We ran TASK on r²SCAN geometries on SnO2:Zr (P42/mnm, 6.25% of the Sn sublattice, [Zr] = 1.7×10²¹ cm⁻³) (periodic array of neutral dopants, at the undoped r2SCAN lattice, no spin-orbit coupling) (remark: not checked against measurements) and found that its scattering potential of the dopant for conduction electrons (product of cell volume and r.m.s. matrix element, wave vector change 0.82 Å⁻¹, 1.90 eV from the band edge) is 51 eV Å³.
We ran ωB97X-D3(BJ) on gaseous Sn(OH)(dmamp)⁺ (doublet, cation of: (1-dimethylamino-2-methyl-2-propoxo)(hydroxo)tin) and found that its shortest distance from the central tin atom to a ligand oxygen atom is 1.943 angstrom, its longest center-to-ligand Sn–O distance is 1.953 angstrom, its tin–nitrogen distance is 2.225 angstrom, its N-Sn-O bond angle (min.) is 85 deg, its largest N–Sn–O bond angle is 99 deg and its O–Sn–O interatomic angle is 111 deg.
When the asymmetric 76° grain boundary (-1 -5 2)/(-1 1 0) in C49 ZrSi2 is calculated with DFT-r2SCAN (remark: not checked against measurements), the grain boundary formation energy is 1.23 J/m^2.
When B interstitial at the 1/2⟨111⟩ screw dislocation in Mo (Im-3m) (Burgers vector 1/2⟨111⟩, line along ⟨111⟩, one defect per 8.1 Å of line) is calculated with RPBE on PBEsol geometries (remark: the same calculation in r2SCAN missed its lab check in other metals), the binding energy to the dislocation (positive = attractive) is 1.70 eV.
We ran DFT-r2SCAN on an O atom (bonded to 1 In, 1 Ga and 2 Zn; 3.05 Å from the defect) at interstitial H (charge -1; as H on metal; nearest metals Zn at 1.9 Å, In at 1.9 Å, Ga at 2.6 Å, In at 2.8 Å and Zn at 2.8 Å) in a-In–Ga–Zn–O with cation ratio In:Ga:Zn = 1:3:2 (remark: such values missed their lab check; a learned potential made the glass; usually not the lowest form at this charge; includes a lasting rearrangement of the glass) and found that its nuclear quadrupole coupling constant C_Q of ¹⁷O is 2.34 MHz and its quadrupole asymmetry parameter η is 0.86.
When the aqueous-phase conversion of [Al(H2O)6]³⁺ to [Al(C5H8NO4)(OH)(H2O)4]⁺ by uptake of C5H7NO4²⁻ and loss of H2O (ligand, in any protonation state: L-glutamate) is calculated with r²SCAN-D4/SMD//B3LYP-D4 with no outer waters (remark: the same calculation in ωB97M-V/SMD missed its lab check; the method's mean absolute error on like measurements is 8.8 log units), the log10 of the complex formation constant at 25 °C is 29.3.
We ran DD-r²SCAN on La-site Mn (Mn_{La}) in hexagonal La2O3 (net spin 3 μB at charge +1 and 4 μB at charge 0, in a metastable form at charge +1) (remark: one charge is never the lowest (negative U); may be a broken-symmetry spin state) and found that its offset ΔQ of the potential energy curve minima for charge states +1 and 0 is 3.62 amu^½ Å and its largest atom displacement on changing charge state, +1/0 is 0.19 angstrom.
We ran RPBE//rev-vdW-DF2 on splitting of Ti(CH3)Cl3* into TiCl3* and CH3* on Al-terminated γ-TiAl(110) (remark: this method puts whole depositions too far uphill; may include the slab's own magnetism) and found that its reaction energy at infinite separation of the adsorbed species is 0.17 eV.
When the wet-etch step in which H2SO4 in water breaks the Ge-O bond of Ge(OH)3-OSiH3 (cluster model of the oxide formed on SiGe) (3 further explicit waters, etchant at 1 mol/L, its parts already together, associative path) is calculated with ωB97M-V/SMD//B3LYP-D4 (remark: this method missed its lab check), the gas-phase electronic term ΔE‡_gas of the Gibbs energy of activation at 25 °C is -58.6 kJ mol⁻¹, the continuum solvation contribution to ΔG‡ at 25 °C is 33.8 kJ mol⁻¹, the zero-point energy contribution to the Gibbs free energy of activation at 25 °C is 8.4 kJ mol⁻¹, the thermal enthalpy contribution to the Gibbs free energy of activation at 25 °C is -0.5 kJ mol⁻¹ and the −TΔS contribution to ΔG‡ at 25 °C is 57.8 kJ mol⁻¹.
We ran transition-state theory on rev-vdW-DF2//r²SCAN+rVV10 (no better than guessing on published processes) on the initial uptake of HfI4 after the inhibitor bis(dimethylamino)dimethylsilane (100 Pa; a full layer wherever it stays) on bare Cu(111) versus amorphous SiO2 with 4.1 OH per nm² (precursor at 10 Pa) (remark: this method missed its lab check on sticking probabilities; first steps on ideal surfaces, not a film's selectivity; one patch of a glass that a learned potential made; the reference surface relaxed to a lower form; the slab has a lower form; this approach missed its lab check on selectivity; uptake on Cu(111) may be too high; uptake on SiO2 may be too high) and found that its lg of the substrate-to-substrate uptake rate ratio, Cu(111) divided by SiO2, T = 150 °C is 7.9 and its lg of the substrate-to-substrate uptake rate ratio, Cu(111) divided by SiO2, T = 250 °C is 7.5.
We ran scalar-relativistic LDA on the isolated neutral Ca–Hg diatomic system (lowest electronic state found, relative to the separate atoms) (remark: not checked against measurements) and found that its pair interaction energy at an interatomic distance of 2.2 Å is 2.167 eV, its pair interaction energy at an interatomic distance of 2.4 Å is 0.920 eV, its pair interaction energy at an interatomic distance of 2.6 Å is 0.258 eV, its pair interaction energy at an interatomic distance of 2.8 Å is -0.077 eV, its pair interaction energy at an interatomic distance of 3 Å is -0.230 eV and its pair interaction energy at an interatomic distance of 3.25 Å is -0.289 eV.
When the reaction CH2COH* → CHCOH* + H* on Rh(111) is calculated with rev-vdW-DF2 (remark: not checked against measurements), the reaction energy at infinite separation of the adsorbed species is -0.39 eV.
We ran DFT (LDA) on wurtzite-type AlN doped with hafnium on 2.08% of the cation sites and carbon on 2.08% of the anion sites (stress-free, one quasi-random Al47HfCN47 cell, single domain) (remark: not checked against measurements) and found that its elastic stiffness coefficient c11 (Voigt notation) is 388 GPa, its elastic stiffness coefficient c12 (Voigt notation) is 147 GPa, its elastic stiffness coefficient c13 (Voigt notation) is 114 GPa, its elastic stiffness coefficient c33 (Voigt notation) is 355 GPa and its elastic stiffness coefficient c44 (Voigt notation) is 116 GPa.
When a vacancy–B defect pair (v_{O}–B_{Si}) in α-quartz SiO2 (charge 0, C1 symmetry, local vibrational mode: the highest of 4, mainly a stretch of O-B) is calculated with HSE06 at r²SCAN's lattice (remark: its lab check passed, but had no case like this), the ν_harm is 1387 cm^-1.
When the first intermediate in the aqueous cleavage of the Si-N bond of Si(NHSiH3)2F-NHSiH3 (a cluster model of silicon nitride) by HF with acetic acid (3 further explicit waters, etchant at 1 mol/L, its parts already together, associative path; at this point: adduct) is calculated with B3LYP-D4/C-PCM, the r(Si–N_leaving) is 1.733 angstrom.
We ran B2GP-PLYP-D3(BJ)//ωB97X-D3(BJ) on the reaction TaCl4(O2CH)(g) + e⁻ → TaCl3(O2CH)⁻(g) + Cl(g) (remark: not checked against measurements; a ground state's spin is unsure) and found that its thermochemical onset at 0 K is 2.36 eV.
When rock salt ZnO with Mg on 25% of the cation sites (stress-free, one quasi-random Zn36Mg12O48 cell) is calculated with HSE06 on r²SCAN+rVV10 geometries (remark: the same calculation in r2SCAN+rVV10 missed its lab check), the energy above the wurtzite phase is 150.1 meV per formula unit.
When the Al atom adsorbed on the Al-terminated (11-1) surface of CuAl (space group C2/m) (top atoms shifted to the lowest form found in the cut's own cell, cell with β = 125°) is calculated with r²SCAN + transition-state theory with r²SCAN vibrations (remark: this method missed its lab check on pure metals' adatoms; another, rearranged cut of this plane is lower; this form of the face wouldn't be stable in equilibrium), the log10 D_defect (cm²/s) at 300 °C, ∥ [1-10] is -8.5.
When charge-compensated Gd-doped tetragonal HfO2 (P42/nmc) with Gd on 6.25% of cation sites and vacancies on 1.56% of O sites (stress-free, one quasi-random Hf30Gd2O63 cell) is calculated with DFT (LDA) (remark: not checked against measurements; the cell is held, and may deform if free), the average ion-clamped dielectric constant ε_∞ is 5.18.
When the isolated neutral V–Br diatomic system (lowest electronic state found, relative to the separate atoms) is calculated with scalar-relativistic r²SCAN (remark: not checked against measurements), the pair interaction energy at an interatomic distance of 0.6 Å is 762.4 eV, the pair interaction energy at an interatomic distance of 0.7 Å is 467.3 eV and the pair interaction energy at an interatomic distance of 0.8 Å is 293.5 eV.
When zinc-blende SiC (3C, F-43m) containing 4.5×10²⁰ Al atoms/cm³ in place of 0.926% of the C atoms (periodic array of neutral dopants, at the undoped r2SCAN lattice, no spin-orbit coupling) is calculated with DFT-r2SCAN (remark: not checked against measurements), the VBM shift upon doping, with host-core alignment is -0.068 eV, the Bloch spectral weight of the VB edge is 87 %, the aluminum character of the valence band edge is 0.4 %, the exchange splitting of the valence band maximum (minority minus majority spin) is 0.007 eV, the CBM shift upon doping, with host-core alignment is 0.010 eV and the unfolded spectral weight of the conduction band minimum is 98 %.
We ran rev-vdW-DF2 on the band of the symmetric Si-H stretch of SiH3 bonded to Si (one mode per cell) at the reacting site after the step Si2H6(g) → SiH3* + SiH3* (at neighbouring atoms of two dimers in one row (bare Si and bare Ge)) on otherwise H-covered Si(001)-2×1 (2.4 nm² cell) (remark: not checked against measurements; the product may have lower forms) and found that its surface-normal component of the infrared intensity per cell is 10 km/mol.
When perovskite-phase SrTiO3 with 2 scandium substituted for titanium and 1 oxygen vacancy for every 8 formula units (lowest arrangement found, stress-free, space group P1, pseudocubic axes a ≤ b ≤ c) is calculated with DFT-PBEsol (remark: not checked against measurements; omits the quantum motion that keeps real SrTiO3 non-polar; includes local shifts around the defects), the avg. Ti polar shift ∥ a is 0.057 angstrom, the mean polar off-centring of titanium along the b axis is 0.038 angstrom and the avg. Ti polar shift ∥ c is 0.032 angstrom.
We ran scalar-relativistic ωB97M-V on the isolated neutral Ti–As diatomic system (lowest electronic state found, spin-unrestricted) (remark: unlike r2SCAN's) and found that its excess of α over β electrons at an interatomic distance of 1.6 Å is 1.